Calculated properties

Task: estimate the ωB97M-V/C-PCM//B3LYP-D4 result for aqueous-phase scission by HF of the phosphorus–oxygen bond in PO(OH)₂-OSi(OH)₃ (a cluster representing phosphorus-doped silica glass) (3 added explicit waters, c(etchant) = 1 mol/L, along the associative path) (remark: this method missed its lab check).
Answer: Gibbs energy of the reactant complex relative to the separated reactants (25 °C) 10.2 kJ/mol, Gibbs energy of the first transition state relative to the separated reactants (P-F forms and H transfer, 25 °C) 74.7 kJ/mol, Gibbs energy of the intermediate relative to the separated reactants (adduct, 25 °C) 56.6 kJ/mol, Gibbs energy of the second transition state relative to the separated reactants (P-O breaks and 2 H transfers, 25 °C) 107.0 kJ/mol and Gibbs energy of the product complex relative to the separated reactants (25 °C) 16.7 kJ/mol

Q: What does DLPNO-CCSD(T)/CBS//B3LYP-D4 plus ωB97M-V/SMD solvation give for the aqueous cleavage of the Al-O bond of Al(OH)2(H2O)-OSi(OH)3 (a cluster model of a silicate of Al) by H2O2 (keeping its O-O bond) (3 further explicit waters, etchant at 1 mol/L, a path on which the metal first binds the new group) (remark: this method missed its lab check; includes the metal's uptake of water; the metal may hold too few waters; forms with a further bridge, which can be much lower, were left out)?
A: The Gibbs energy of the reactant complex relative to the separated reactants (25 °C) is -1.1 kJ/mol, the Gibbs energy of the first transition state relative to the separated reactants (Al-O forms, 25 °C) is 10.4 kJ/mol, the Gibbs energy of the first intermediate relative to the separated reactants (with the bond whole and a new group other than water on the metal, 25 °C) is 9.9 kJ/mol, the Gibbs energy of the second transition state relative to the separated reactants (H transfer, 25 °C) is 28.2 kJ/mol, the Gibbs energy of the second intermediate relative to the separated reactants (with the bond whole and a new group other than water on the metal, 25 °C) is 14.8 kJ/mol and the Gibbs energy of the third transition state relative to the separated reactants (H transfer, 25 °C) is 54.4 kJ/mol.

Q: What does PBE0-D3(BJ)/SMD//B3LYP-D4 give for the aqueous cleavage of the Zr-O bond of Zr(OH)3-OSi(OH)3 (a cluster model of a silicate of Zr) by HF (3 further explicit waters, etchant at 1 mol/L, a path on which the metal first binds the new group) (remark: this method missed its lab check; includes the metal's uptake of water; the metal may hold too few waters; forms with a further bridge, which can be much lower, were left out)?
A: The Gibbs energy of the reactant complex relative to the separated reactants (25 °C) is -35.5 kJ/mol, the Gibbs energy of the first transition state relative to the separated reactants (Zr-F forms, 25 °C) is 4.0 kJ/mol, the Gibbs energy of the first intermediate relative to the separated reactants (with the bond whole and a new group other than water on the metal, 25 °C) is -69.0 kJ/mol, the Gibbs energy of the second transition state relative to the separated reactants (2 H transfers, 25 °C) is -24.3 kJ/mol, the Gibbs energy of the second intermediate relative to the separated reactants (with the bond whole and a new group other than water on the metal, 25 °C) is -31.4 kJ/mol and the Gibbs energy of the third transition state relative to the separated reactants (Zr-O breaks, 25 °C) is -20.4 kJ/mol.

Task: estimate the DLPNO-CCSD(T)/CBS//B3LYP-D4 plus ωB97M-V/SMD solvation result for the aqueous cleavage of the Si-Si bond of Si(SiH3)(OH)2-SiH3 (a cluster model of silicon) by HF (3 further explicit waters, etchant at 1 mol/L, associative path) (remark: this method missed its lab check).
Answer: Gibbs energy of the reactant complex relative to the separated reactants (25 °C) 20.8 kJ/mol, Gibbs energy of the first transition state relative to the separated reactants (Si-F forms and 2 H transfers, 25 °C) 71.6 kJ/mol, Gibbs energy of the intermediate relative to the separated reactants (adduct, 25 °C) 47.7 kJ/mol, Gibbs energy of the second transition state relative to the separated reactants (Si-Si breaks and 2 H transfers, 25 °C) 82.8 kJ/mol and Gibbs energy of the product complex relative to the separated reactants (25 °C) -113.3 kJ/mol